Simulation summary

HSE06 on r2SCAN geometries run on a-GaZnO (Ga:Zn = 1:2), Zn atom (bonded to 4 O; 3.40 Å from the defect) at interstitial H (charge -1; as H on metal; nearest metals Ga at 1.6 Å, Zn at 1.7 Å, Zn at 2.8 Å, Ga at 3.1 Å and Zn at 3.4 Å) (remark: such values missed their lab check; a learned potential made the glass; usually not the lowest form at this charge; includes a lasting rearrangement of the glass) finished: quadrupole coupling C_Q of ⁶⁷Zn = -28.1 MHz
LAK on r2SCAN geometries run on a-InZnO (In:Zn = 1:2), Zn atom (bonded to 4 O; 2.87 Å from the defect) at interstitial H (charge -1; as H on metal; nearest metals Zn at 1.8 Å, In at 2.0 Å, In at 2.1 Å, Zn at 2.9 Å and Zn at 2.9 Å) (remark: such values missed their lab check; a learned potential made the glass; usually not the lowest form at this charge; includes a lasting rearrangement of the glass) finished: quadrupole coupling C_Q of ⁶⁷Zn = 5.8 MHz
LAK on r2SCAN geometries run on a-InZnO (In:Zn = 1:1), Zn atom (bonded to 4 O; 3.70 Å from the defect) at interstitial H (charge +1; as a hydroxyl; nearest metals Zn at 2.3 Å, Zn at 2.3 Å, Zn at 2.6 Å, In at 2.6 Å and In at 2.8 Å) (remark: such values missed their lab check; a learned potential made the glass) finished: quadrupole coupling C_Q of ⁶⁷Zn = 19.8 MHz
LAK on r2SCAN geometries run on a-InGaZnO (In:Ga:Zn = 1:1:2), Zn atom (bonded to 4 O; 3.59 Å from the defect) at an O vacancy (charge 0; the missing O was bonded to 1 In, 1 Ga and 2 Zn; nearest metals Zn at 1.8 Å, In at 1.9 Å, Zn at 1.9 Å, Ga at 2.5 Å and Zn at 3.4 Å) (remark: such values missed their lab check; a learned potential made the glass) finished: quadrupole coupling C_Q of ⁶⁷Zn = 19.8 MHz
LAK on r2SCAN geometries run on a-InZnO (In:Zn = 2:1), Zn atom (bonded to 4 O; 3.60 Å from the defect) at an O vacancy with one H 3.7 Å away (charge -1; as H on metal; the missing O was bonded to 1 In and 2 Zn; the metals nearest to the vacant site are Zn at 1.7 Å, In at 1.8 Å, Zn at 1.8 Å, Zn at 3.0 Å and In at 3.4 Å) (remark: such values missed their lab check; a learned potential made the glass; it may ionize in a larger cell; metals trap two of the electrons, and in HSE06 such forms are almost never as stable as charge +1) finished: quadrupole coupling C_Q of ⁶⁷Zn = -29.2 MHz
LAK on r2SCAN geometries run on a-InGaZnO (In:Ga:Zn = 5:1:6), Zn atom (bonded to 4 O; 3.31 Å from the defect) at an O vacancy holding two H (charge +2; as one H on metal and a hydroxyl; the missing O was bonded to 4 Zn; nearest metals Zn at 1.9 Å, Zn at 1.9 Å, Zn at 2.0 Å, Zn at 2.0 Å and Ga at 3.6 Å) (remark: such values missed their lab check; a learned potential made the glass) finished: quadrupole coupling C_Q of ⁶⁷Zn = 23.0 MHz
HSE06 on r2SCAN geometries run on a-InGaZnO (In:Ga:Zn = 1:3:6), Zn atom (with a share of the trapped electrons; neighbours O at 1.93 and 1.98 Å; nearest metal Zn at 2.47 Å; 1.63 Å from the defect) at an O vacancy with one H 4.2 Å away (charge -1; as H on metal; the missing O was bonded to 1 Ga and 3 Zn; the metals nearest to the vacant site are Zn at 1.4 Å, Zn at 1.4 Å, Zn at 1.6 Å, Zn at 3.4 Å and Zn at 3.4 Å) (remark: such values missed their lab check; a learned potential made the glass; metals trap two of the electrons, and in HSE06 such forms are almost never as stable as charge +1) finished: quadrupole coupling C_Q of ⁶⁷Zn = 46.0 MHz, field-gradient asymmetry η = 0.38
r2SCAN with semicore states run on a-InGaZnO (In:Ga:Zn = 2:1:3), Zn atom (bonded to 3 O at 1.86 to 2.01 Å), defect-free, quenched sample 3 (remark: such values missed their lab check; a learned potential made the glass) finished: quadrupole coupling C_Q of ⁶⁷Zn = 48.0 MHz